Simulation summary

Boltzmann equation in PET-MAD, on a structure that the potential relaxed and DFT didn't, with Y's mass set to 140.1 gives WY6O12 (space group No. 148) (temperature: 300, mass of: Y, mass: 140.1) a share of the lattice thermal conductivity that is tunnelling between modes at 300 K by the Boltzmann equation in a learned potential, with one element's mass changed of 14.07 %, a share of the heat-carrying phonons' scattering that is by four-phonon collisions at 300 K by the Boltzmann equation in a learned potential, with one element's mass changed of 6.3 %, a free path beyond which half of the heat is carried at 300 K by the Boltzmann equation in a learned potential, with one element's mass changed of 25.8 nm, a lattice thermal conductivity along a at 300 K by the Boltzmann equation in a learned potential, with one element's mass changed of 3.44 W/(m K), a lattice thermal conductivity along b at 300 K by the Boltzmann equation in a learned potential, with one element's mass changed of 3.44 W/(m K) and a lattice thermal conductivity along c at 300 K by the Boltzmann equation in a learned potential, with one element's mass changed of 4.80 W/(m K).
r2SCAN meta-GGA predicts that a (1 1 4)-oriented Al2Fe3Si4 surface (space group No. 63) (ISPIN = 1) has a surface energy of 2.01 J/m2.
HSE06 hybrid DFT gives Na3TaO4 (space group P-43n) a formation energy of -2.25 eV/atom.
DD-r2SCANH with spin-orbit coupling gives ZrCa2O4 (space group No. 55) an excess of the least direct gap over the band gap by DD-r2SCANH of 0.00 eV.
r2SCAN+rVV10 predicts that AlReGe (space group No. 129) has a formation energy of -0.24 eV/atom.
r2SCAN meta-GGA gives the (001) surface of Sr2Rh7P6 (space group P-421m) a work function of 4.18 eV.
phonons alone in r2SCAN, at 300 K predicts that Ga3MgPr (space group No. 63) has a mean free path of electrons at 300 K in r2SCAN of 5.1 nm.
r2SCAN meta-GGA predicts that a (10-14)-oriented Al2Co3Hf surface (space group No. 164) has a surface energy of 2.20 J/m2.